DFT results

Compound & System & Method & Remark & C-C bond length within the adsorbate [Å] \\
\hline
C$_{6}$H$_{6}$ adsorbed on the Si-terminated Mo$_{3}$Si(110) surface precovered with 17.7 Si atoms/nm² & in-plane cell area 1.35 nm² & rev-vdW-DF2 & the search may have missed a lower arrangement of the layer & 1.40 \\